| formula | space group | system | theory | remark | result |
|---|---|---|---|---|---|
| IrSi | Pnma | Os on Ir's site | PBEsol on r2SCAN geometries | not checked against measurements | defect formation energy of dissolved Os, chemical potentials fixed by bulk Os and bulk Ir 0.89 eV |
| a free-standing (001) film of 6 cation layers cut from tetragonal (P42/nmc) HfO2 | - | indexed on a 3.6 × 3.6 × 5.2 Å cell, with 2 NH3 taken up on each face per 25 Å² cell | HSE06 on r2SCAN+rVV10 geometries | not checked against measurements; the bare film is only metastable; it may have no barrier to the lower form; sensitive to the arrangement of H; only metastable | IP − IP_bare (each from the bulk valence band edge and averaged over both faces) -3.76 eV |
| AlGaSb2 | P-4m2, no. 115 | substitutional ruthenium on the gallium site, alloy with ordered site occupancies | DD-RSH-CAM | - | highest stable charge state 1 e |
| SiHF2* → SiF2* + H* on Si-terminated ZrSi2(021) (c < a < b) | - | - | rev-vdW-DF2 | this method missed its lab check | ETS − EIS, with the adsorbed reactant as initial state 0.61 eV |
| beta-Si3N4 (0001) (clean surface) | - | surface N atom (bonded to 2 Si, and to C of the adsorbate; 0.3 Å below the adsorbate-free surface's top heavy atom) beside reacted CHF3 (split into CHF (on N) and 2 × F (on Si)), surface coverage 0.67 nm⁻² | r2SCAN ΔSCF on r2SCAN+rVV10 geometries | its lab check passed, but had no case like this; the surface is metastable, as it has a lower form; other products may be lower | ΔBE_initial(N 1s) vs. substrate peak 2.50 eV |
| bare α-Al2O3(0001) | - | Co atom (bonded to 5 C and Co, and to Al of the surface) of intact adsorbed dicobalt hexacarbonyl tert-butylacetylene, coverage 0.73 per nm² | r2SCAN ΔSCF on r2SCAN+rVV10 geometries | not checked against measurements; a bond of the surface opens; less sure, as electrons probably drifted into a level that the hole pulls down; less sure for a transition metal in a compound | core-level Co 2p3/2 binding-energy shift (relative to Co bonded to 5 C and Co in gaseous CCTBA) 0.12 eV; final-state (screening) part of the Co 2p3/2 shift (relative to Co bonded to 5 C and Co in gaseous CCTBA) -0.80 eV |
| hafnium zirconate | Pc, no. 7 | complex of substitutional lanthanum on the zirconium site and the hydrogen interstitial, polar orthorhombic phase, Hf and Zr in alternate (001) planes, charge 0, atom: O with 1 H at 0.97 Å, 1 Zr at 2.13 Å, 1 Hf at 2.24 Å and 1 La at 2.47 Å, 1.0 Å from the defect | PBEsol ΔSCF on r2SCAN geometries | such values missed their lab check | O 1s binding energy shift with respect to the corresponding site in the pristine bulk 2.03 eV; O 1s BE shift referenced to the mean over O sites in the pristine host 1.80 eV |
| epitaxial Al0.25Ga0.75N constrained to the in-plane lattice of its GaN(0001) substrate | - | Ga atom (bonded to 1 H at 1.82 Å and 4 N at 1.97 to 2.03 Å; bonded to the added H; 1.6 Å into the GaN from the interface at the N face (000-1) of GaN) at interstitial H (charge -1; 2.3 Å into the GaN from the interface at the N face (000-1) of GaN) in a stack | PBEsol ΔSCF on HSE06 geometries | atoms' shifts narrowly missed their lab check; one small model of the interface; the alloy is an ordered stand-in | ΔBE (Ga 2p, same atom, with defect minus without) -0.68 eV; initial-state part of the defect-induced Ga 2p BE shift (same atom, with vs. without the defect) -0.66 eV; core-hole screening contribution to the Ga 2p shift with respect to the same atom in the absence of the defect -0.02 eV |
| amorphous In-Ga-O with In:Ga = 3:1 | - | O atom (bonded to 3 In and 1 Ga; 2.64 Å from the defect) at two interstitial H from a split H2 (charge 0; as one H on metal and a hydroxyl; the metals nearest to either H are In at 1.9 Å, In at 2.4 Å, Ga at 2.4 Å, In at 2.5 Å and In at 2.9 Å) | LAK on r2SCAN geometries | such values missed their lab check; a learned potential made the glass | ¹⁷O QCC (C_Q) -2.58 MHz |
| pristine NiSi(010) in the Pnma setting with b as the smallest lattice parameter | - | surface Si atom (bonded to 4 Ni and Si, and to Cl of the adsorbate; level with the adsorbate-free surface's top heavy atom) beside intact adsorbed AlMeCl2, surface coverage 0.89 nm⁻² | RPBE ΔSCF on r2SCAN+rVV10 geometries | its lab check passed, but had no case like this; the thin slab distorts; the surface is metastable, as it has a lower form; at best metastable, as a reacted form is lower | Si 2p3/2 core-level binding energy relative to EF (calibrated against one experimental peak) 100.00 eV; binding energy offset of the silicon 2p3/2 photoemission peak from the substrate's own peak 0.32 eV |
| underdense amorphous InGaZnO4 of density 5.53 g/cm³ | - | O atom (neighbours In at 2.11 Å (which has 6 O), In at 2.16 Å (6 O), In at 2.17 Å (6 O), In at 2.21 Å (6 O)), sample 6, generated by quenching, no defect introduced, smeared by 1 eV, energy axis anchored to the peak position measured for ZnO | r2SCAN with a full core hole | such values missed their lab check; a learned potential made the glass | leading-edge position of the O K-edge XAS at σ_abs = 0.25 Mb 532.08 eV; absorption-weighted mean photon energy ⟨E⟩ at the O K edge from 528 to 548 eV 538.28 eV; O K-edge XANES peak energy (peak 1 of 2) 533.6 eV; E_peak (O K-edge XAS, 2nd of 2 peaks) 538.6 eV |
| As vacancy in the interfacial region of pseudomorphic Al0.25Ga0.75As on GaAs(001) | - | 9.2 Å from interface 1 on the GaAs side, site with 4 Ga neighbors | HSE06 hybrid DFT | one site in one model; one charge is only metastable; this method missed its lab check | defect transition level (+2/+1) above EV of Al0.25Ga0.75As -0.09 eV; trap depth below the Al0.25Ga0.75As conduction band edge, +2/+1 transition 1.66 eV |
| α-cristobalite SiO2(101) with 4.9 single silanols per nm² | - | band of the wag of SiH2 bonded to two O (mixed with the Si-O stretch of OH bonded to Si; one mode per cell) at the reacting site after the step O-SiH2I* + H2O → O-SiH2(OH)* + HI (earlier: SiH2I2 binds at O-H and loses I as HI), 1.6 nm² cell | DFT (PBEsol) | not checked against measurements; the product may have lower forms | IR band intensity per simulation cell (electric field along the surface normal) 6.2 km/mol |
| OH-terminated bixbyite In2O3(111) with a bridging OH density of 3.4 nm⁻² | - | adsorbed product of the step O-H* + GaEt3 → O-GaEt2* + C2H6, surface coverage 0.56 nm⁻² | r2SCAN on r2SCAN+rVV10 geometries | the product may have lower forms | adsorption-induced vacuum level shift ΔE_vac (relative to the surface without adsorbate) 0.39 eV |
| tetragonal germanium oxide | - | substitutional iridium on the germanium site | DD-RSH-CAM | spin-orbit coupling matters here, and is left out; less sure for a partly filled d or f shell; a charge may not be stable; the host's gap may be too wide | triple donor level (2+/3+) above Ev 0.24 eV; triple donor level (2+/3+) below Ec 4.96 eV; double donor level (+/2+) above Ev 0.41 eV; double donor level (+/2+) below Ec 4.78 eV |
| Al3Ru2 | I4/mmm, no. 139 | freestanding 1.43 nm (001) film, 10 atomic planes, both surfaces ending in Al 1.26 Å above the adjacent Ru plane as cut | PBEsol + non-self-consistent spin-orbit coupling on rescaled r2SCAN geometries | - | Fermi-level DOS per atom 0.206 states/(eV atom) |
| monoclinic gallia | - | complex of substitutional aluminum on the gallium site and substitutional silicon on the gallium site, charge +1, at a 6-fold site of Ga and a 4-fold site of Ga, Cs symmetry, atom: the defect's Si, with 4 O as neighbours | r2SCAN meta-GGA | - | highest single-atom vibrational wavenumber with all other atoms frozen 649 cm-1; Einstein wavenumber along the intermediate principal axis (all other atoms fixed) 638 cm-1; lowest principal Einstein frequency of the atom with the rest of the lattice held fixed 602 cm-1 |
| amorphous oxide with a metal composition of In:Ga:Zn = 10:1:1 | - | metal with a share of the trapped electrons at interstitial H (charge -1; with two electrons trapped on metals) | r2SCAN meta-GGA | such values missed their lab check, which had only other elements; a learned potential made the glass; most sites may ionize in a larger cell; some sites aren't minima in HSE06; most sites include a lasting rearrangement of the glass; most sites are probably less stable than at charge +1 | absolute value of C_Q(¹¹⁵In), averaged over 43 In-occupied sites 236 MHz; magnitude of the ¹¹⁵In NQCC C_Q, lowest of 43 In-occupied sites 87 MHz; magnitude of the ¹¹⁵In NQCC C_Q, highest of 43 In-occupied sites 517 MHz; SD (1σ) of abs(C_Q) for ¹¹⁵In over 43 In sites 93 MHz; mean absolute ¹¹⁵In NQCC (C_Q) for the 9 sites with 3 O in the first coordination shell 265 MHz; mean absolute ¹¹⁵In NQCC (C_Q) for the 27 sites with 4 O in the first coordination shell 238 MHz |
| SiH3SiH2 adsorbed on Si-terminated TaSi2(10-12) precovered with 9.2 Cl per nm² | - | 1.53 nm² cell | RPBE//rev-vdW-DF2 | the same calculation in rev-vdW-DF2 missed its lab check on clean surfaces; the surface itself rearranges; the layer rearranges into a higher form than its reference, and a lower one may exist; the layer has a lower arrangement that the search missed; may include a further rebuilding of the surface; the layer is metastable; the clean surface was searched harder than the layer | ΔE_ads relative to the clean surface (positive = weaker adsorption) 2.08 eV |
| amorphous Ga-Zn-O with Ga:Zn = 2:1 | - | O atom (bonded to 2 Ga and 1 Zn; 2.77 Å from the defect) at an O vacancy holding one H (charge +1; as H on metal; the missing O was bonded to 3 Ga; nearest metals Ga at 1.8 Å, Ga at 1.9 Å, Ga at 2.9 Å, Ga at 3.5 Å and Zn at 3.5 Å) | r2SCAN meta-GGA | not checked against measurements; a learned potential made the glass; without the cell's charged background, about 0.2 eV higher per unit of positive charge; with the core hole its sign may differ | initial-state ΔBE(O 1s) vs. the O mean in the defect-free film -0.11 eV; initial-state contribution to the O 1s binding energy shift, referenced to the same atom with no defect present 0.17 eV |
| reaction Rh(CH2CHCHCH2)(Cp)* → Rh(CH2CHCHCH2)* + (Cp)* on Rh(100) | - | - | r2SCAN+rVV10//rev-vdW-DF2 | this method puts whole depositions too far uphill; an adsorbate's ring lies on the surface, and has nearly left its metal | reaction energy E_rxn, non-interacting separate adsorbates -0.73 eV |
| SiO2 on the polar faces of GaN | - | Ga atom (bonded to 3 N at 1.87 to 1.89 Å; 2.3 Å from the defect's centre; 1.1 Å into the GaN from the interface at the Ga face (0001) of GaN) at an O vacancy (charge +2; 0.7 Å into the amorphous SiO2 from the interface at the Ga face (0001) of GaN) in a stack | r2SCAN ΔSCF on HSE06 geometries | atoms' shifts narrowly missed their lab check; one small model of the interface | ΔBE (Ga 2p, same atom, with defect minus without) 1.33 eV |
| the gas-phase ion-pair formation e⁻ + WOCl4(thf) → WOCl3(thf)⁺ + Cl⁻ + e⁻ | - | thf: tetrahydrofuran | PBE0-D3(BJ)//ωB97X-D3(BJ) | not checked against measurements | thermochemical reaction threshold ΔE(0 K) 6.45 eV |
| GaSb(110) clean surface | - | reaction InCH3(g) → InCH3* (adsorption of a growth species), periodic surface cell, 1.58 nm² | HSE06-D3(BJ)//r2SCAN+rVV10 | not checked against measurements | Ead (< 0 for a bound adsorbate) -1.95 eV |
| gas-phase protolysis Pt(CH3)3Cp + HBr → Pt(CH3)3Br + CpH | - | - | r2SCAN-D4//ωB97X-D3(BJ) | the same calculation in ωB97M-V missed its lab check on activation energies | activation enthalpy at 298 K relative to the separated reactants on the singlet surface 50.0 kJ/mol |
| tetragonal (P42/nmc) ZrO2 with Ca on 6.25% of the cation sites and Mo on 6.25% of the cation sites | - | stress-free, one quasi-random Zr28Ca2Mo2O64 cell | r2SCAN+rVV10 | - | crystallographic density 5.886 g/cm³; effective polar phonon wavenumber 241 cm-1 |
| vitreous As2Se3 | - | reaction As-As + HF → As-F + H-As of one molecule with one As-As bond, arithmetic mean across 3 typical bonds | r2SCAN on r2SCAN+rVV10 geometries | the same calculation in r2SCAN+rVV10 missed its lab check on reaction energies; a learned potential made the glass | product-state energy with the free molecule plus empty glass as the zero of energy (negative = more stable) 0.72 eV |
| 4H-carborundum | - | substitutional zinc on the silicon site, 4H polytype, Si(h) site, q = -1, 1 unpaired electron, no phonon-carrier scattering, defect concentration 1×10²⁰ cm⁻³, directionally averaged | HSE06 (partly with r2SCAN force constants) + T-matrix and Boltzmann transport | the same calculation in r2SCAN missed its lab check on dopants that give free carriers; the defect's scattering is probably a little low; leaves out scattering by the defect's spin or reorientation; rough, as its electronic state depends on the k-points | suppression of the phonon thermal conductivity at 300 K 60 %; 300 K thermal resistivity rise due to defects 3.2 m K/kW |
| the second intermediate in the aqueous cleavage of the Si-P bond of SiH2(OH)-PH2 (a cluster model of phosphorus-doped silicon) by OH⁻ with N(CH3)4⁺ | - | 3 further explicit waters, etchant at 1 mol/L, its parts already together, associative path; at this point: with the bond broken and a new group on the center | B3LYP-D4/C-PCM | - | Si–P distance to the leaving group 4.099 Å |
| (10-14) surface of MgCl2 | - | ligand transfer Cl* + CH3COOH → CH3COO* + HCl, which hands CH3COO to a top Mg atom (originally bonded to 5 Cl), 1.56 nm^2 surface supercell | r2SCAN+rVV10 | - | r(O-Mg) at the TS, bond formed 1.97 Å; r(H-Cl) at the TS, bond formed 1.30 Å; r(H-O) at the TS, bond broken 2.08 Å; r(Cl-Mg) at the TS, bond broken 2.79 Å; lower bound on ν‡, the imaginary frequency at the saddle point 125 cm-1 |
| Mg-substituted wurtzite AlN, 6.25% on cation sites, with 2.08% of N sites vacant to compensate | - | zero stress, single Al45Mg3N47 SQS, homogeneous polarization switching via the nonpolar h-BN-like phase | DFT-LDA | the same calculation in r2SCAN+rVV10 missed its lab check; real films switch at far lower fields | forward intrinsic coercive field (maximum-slope estimate from the switching path) 23.3 MV/cm; backward intrinsic coercive field (maximum-slope estimate from the switching path) 23.1 MV/cm |
| amorphous In-Ga oxide (In:Ga = 2:1) | - | O atom (bonded to 1 In and 2 Ga; 2.56 Å from the defect) at an O vacancy holding two H (charge 0; as two H on metals; the missing O was bonded to 4 In; nearest metals In at 2.2 Å, In at 2.2 Å, In at 2.3 Å, In at 2.4 Å and Ga at 3.7 Å) | HSE06 on r2SCAN geometries | such values missed their lab check; a learned potential made the glass | ¹⁷O QCC (C_Q) 5.41 MHz |